Li2IrSi3 (space group P63/mmc), (10-10) surface, 12.9 Å film | DFT-PBEsol | DOS near E$_F$ (about ±0.2 eV): 0.267 states/eV per atom
ZnSbI (space group P2$_1$/m, monoclinic) | rev-vdW-DF2 | median energy of optical excitations: 3.631 eV
LaCu$_2$Al$_3$ (space group P6/mmm, hexagonal), neutral aluminum antisite on the copper site, 72-atom supercell | SOGGA | DOS near E$_F$ (about ±0.4 eV): 0.323 states/eV per atom
Sc$_3$PdGa$_5$ (space group P31m, trigonal), neutral scandium vacancy defect, 27 atoms per supercell, pure elements as reference | DFT-HSE06 (remark: doubtful: it includes the strain energy of another functional's geometry) | formation enthalpy: 3.44 eV
YSc$_2$Pt$_9$ (space group P4/mmm, tetragonal) | BEEF-vdW | DOS near E$_F$ (about ±0.4 eV): 0.656 states/eV per atom
distrontium cerate (Sr$_2$CeO$_4$) (space group Pbam, orthorhombic), sodium substituting for strontium, 1/8 substitution | DFT-PBEsol | a: 6.058 Å | b lattice parameter: 10.17 Å | unit cell dimension c: 3.597 Å | mean dopant–neighbour distance over the 6 closest atoms: 2.588 Å | relative change in volume per atom: -0.894 %
TaMo3ReS10 (space group Cm), sheet, 2 layers | r2SCAN+D3(BJ) | calculated E$_g$ (direct): 0.661 eV
Ca$_3$Ga$_3$Si (space group P$\bar{1}$, triclinic), neutral gallium vacancy defect (next to 2 Ga), 28 atoms per supercell, pure elements as reference | DFT-HSE06 (remark: doubtful: it includes the strain energy of another functional's geometry) | formation enthalpy: 1.43 eV
high-pressure orthorhombic iron tetraphosphide(110) slab, t$_{film}$ = 8.9 Å | DFT (LDA) | calculated band gap: 0.53 eV; vs experiment: bulk FeP4 (monoclinic, P21/c): band gap 0.32 eV (300 K, thermal gap, twice the resistivity activation energy, resistivity vs temperature)
CaYPTe (space group R3m, rhombohedral) | DFT-HSE06 | Voigt–Reuss–Hill shear modulus: 40.26 GPa | E$_{VRH}$: 98.31 GPa | second-order elastic constant C$_{11}$: 113.6 GPa | second-order elastic constant C$_{12}$: 29.62 GPa | second-order elastic constant C$_{13}$: 35.15 GPa | second-order elastic constant C$_{33}$: 101.7 GPa
HfTi$_2$N$_2$(010) slab (space group Immm, orthorhombic), t$_{film}$ = 6.1 Å | HSE12s+SOC | calculated band gap: 0.00 eV
ScCuGe (space group P$\bar{6}$2m, hexagonal), indium substituting for germanium (next to 6 Cu and 3 Sc), x_In = 16.7% | DFT-r2SCAN | DOS near E$_F$ (about ±0.4 eV): 0.294 states/eV per atom
BiAsTe3 (space group P21/m) | DFT-PBEsol | v$_t$ (polycrystal): 1.388 km/s | Debye temperature Θ$_D$ from the average sound velocity: 145.5 K
rock salt plutonium monoantimonide | BEEF-vdW | calculated band gap: 0.00 eV
La$_8$P$_3$NS$_3$ (space group R$\bar{3}$m, rhombohedral), tellurium substituting for sulfur, 1/6 substitution | DFT-HSE06 | ΔE$_{sub}$: 1.56 eV
HfRuPdGa (space group I-4m2) | r2SCAN+rVV10 | formation energy: -0.71 eV per atom
MnCoPtZn (space group F$\bar{4}$3m, cubic), neutral manganese antisite on the platinum site, 32 atoms per supercell, pure elements as reference | DFT-r2SCAN | formation enthalpy: 1.76 eV
BaZnSn$_2$(001) slab (space group Cmcm, orthorhombic), t$_{film}$ = 9.5 Å | DFT-r2SCAN | work function Φ: 3.54 eV
bromide of Millon's base (Hg$_2$NBr), sulfur substituting for bromine (11-fold site), 1/8 substitution | DFT-HSE06 | a: 6.671 Å | unit cell dimension c: 11.28 Å | mean dopant–neighbour distance over the 11 closest atoms: 3.548 Å | relative change in volume per atom: -0.212 %
WAu$_9$Sn$_2$ (space group R3, rhombohedral), widely separated impurity pair | HISS | DOS near E$_F$ (about ±0.4 eV): 0.376 states/eV per atom
Mg$_2$Al$_2$Se$_3$Te$_2$ (space group P$\bar{3}$m1, trigonal), two-dimensional crystal, 2 ML | PBEsol+D3(BJ) | calculated E$_g$ (direct): 2.085 eV
Ra$_2$ScPtO$_6$ (space group Fm$\bar{3}$m, cubic), neutral oxygen interstitial, 40-atom supercell | DFT-PBEsol | DOS near E$_F$ (about ±0.4 eV): 0.460 states/eV per atom
CaPb(110) slab (space group P4/mmm, tetragonal), t$_{film}$ = 10.1 Å | SOGGA (remark: doubtful: it includes the strain energy of another functional's geometry) | surface energy: 0.59 J m-2
HfTi$_5$N$_6$ (space group P4/mmm, tetragonal), oxygen substituting for nitrogen (site 3 of 4), 1/24 substitution | r2SCAN+rVV10 | DOS near E$_F$ (about ±0.4 eV): 0.401 states/eV per atom
HfIn2, (001) film, about 13 Å thick, with Ga for the outermost In | rev-vdW-DF2 | work function Φ: 4.14 eV
Ba3Si2GeO9 (space group R-3m) | mBJ | orientationally averaged effective hole mass (harmonic average): 1.931 m0
SrCu$_2$O$_3$ (space group Cmmm, orthorhombic), cobalt substituting for copper, x_Co = 25% | MN15-L | DOS near E$_F$ (about ±0.4 eV): 0.320 states/eV per atom | spin polarization near the Fermi level: -28.68 % | cell spin magnetic moment: 2.397 μ_B | maximum local spin moment: 2.716 μ_B
La$_2$MnAu$_3$Ge$_4$ (space group P$\bar{4}$m2, tetragonal), neutral germanium vacancy defect (site 3 of 3), 30 atoms per supercell, pure elements as reference | DFT-r2SCAN | formation enthalpy: 1.56 eV
Hf$_3$CP (space group Cmcm, orthorhombic) | WC | DOS near E$_F$ (about ±0.4 eV): 0.378 states/eV per atom
SrAu2SnS4 (space group I222), (010) surface, 11.4 Å film | DFT-PBEsol | conduction band minimum below the vacuum level: 4.15 eV
Y$_2$Ru$_3$CoSi$_4$ (space group P$\bar{4}$m2, tetragonal), neutral cobalt antisite on the ruthenium site (site 3 of 3), 30 atoms per supercell, pure elements as reference | DFT-r2SCAN | formation enthalpy: 0.37 eV
ScCuGa$_2$ (space group Cmcm, orthorhombic), gold substituting for copper, 1/8 substitution | DFT-r2SCAN | DOS near E$_F$ (about ±0.4 eV): 0.367 states/eV per atom